Calculated properties

r2SCAN+rVV10 predicts that a free-standing (100) film of 4 cation layers cut from antipolar orthorhombic (Pbca) Hf0.5Zr0.5O2 (indexed on a 10.0 × 5.2 × 5.1 Å cell, Hf and Zr in alternate planes, bare) (remark: not checked against measurements) has an interlayer spacing between cation layers 1 and 2 (numbered from the surface, averaged over both faces) of 2.257 Å and an interlayer spacing between cation layers 2 and 3 (numbered from the surface, averaged over both faces) of 2.709 Å.
r2SCAN+rVV10 predicts that a freestanding (010)-oriented monoclinic HfO2 (P21/c) thin film with a thickness of 12 cation layers (no adsorbates) (remark: not checked against measurements) has an interlayer spacing between cation layers 1 and 2 (numbered from the surface, averaged over both faces) of 2.381 Å, an interlayer spacing between cation layers 2 and 3 (numbered from the surface, averaged over both faces) of 2.633 Å, an interlayer spacing between cation layers 3 and 4 (numbered from the surface, averaged over both faces) of 2.580 Å, an interlayer spacing between cation layers 4 and 5 (numbered from the surface, averaged over both faces) of 2.596 Å, an interlayer spacing between cation layers 5 and 6 (numbered from the surface, averaged over both faces) of 2.590 Å and an interlayer spacing between cation layers 6 and 7 (numbered from the surface, averaged over both faces) of 2.592 Å.
r2SCAN+rVV10 predicts that a freestanding (011)-oriented monoclinic ZrO2 (P21/c) thin film with a thickness of 8 cation layers (3 O replaced by 2 F apiece on each surface per 38 Å² cell) (remark: not checked against measurements) has an interlayer spacing between cation layers 1 and 2 (numbered from the surface, averaged over both faces) of 1.619 Å, an interlayer spacing between cation layers 2 and 3 (numbered from the surface, averaged over both faces) of 2.083 Å, an interlayer spacing between cation layers 3 and 4 (numbered from the surface, averaged over both faces) of 1.644 Å and an interlayer spacing between cation layers 4 and 5 (numbered from the surface, averaged over both faces) of 2.069 Å.
r2SCAN+rVV10 predicts that an unsupported (001) thin film of I41/amd anatase TiO2 with a thickness of 6 metal-atom layers (2×2 cell, with 1 × (3 O replaced by 2 N) on each face per 57 Å² cell) (remark: not checked against measurements) has an interlayer spacing between cation layers 1 and 2 (numbered from the surface, averaged over both faces) of 2.197 Å, an interlayer spacing between cation layers 2 and 3 (numbered from the surface, averaged over both faces) of 2.385 Å and an interlayer spacing between cation layers 3 and 4 (numbered from the surface, averaged over both faces) of 2.392 Å.
r2SCAN+rVV10 gives a free-standing (100) film of 6 cation layers cut from body-centred tetragonal (P42/mnm) ZnO (indexed on a 5.5 × 5.5 × 3.3 Å cell, bare) (remark: not checked against measurements) an interlayer spacing between cation layers 1 and 2 (numbered from the surface, averaged over both faces) of 2.620 Å, an interlayer spacing between cation layers 2 and 3 (numbered from the surface, averaged over both faces) of 2.716 Å and an interlayer spacing between cation layers 3 and 4 (numbered from the surface, averaged over both faces) of 2.733 Å.